Simulation summary

We ran r²SCAN on CaCo2Ga2 (P4/nmm) and found that its formation energy is -0.1 eV per atom.
We ran r2SCAN+rVV10 on Tl2InSnBr5 (Cmc21) and found that its formation energy is -0.8 eV per atom.
We ran r²SCAN on CaIrGe (P4/nmm) and found that its formation energy is -0.7 eV per atom.
When Ti2TaIr (P42/mmc) is calculated with r²SCAN, the formation energy is -0.6 eV per atom.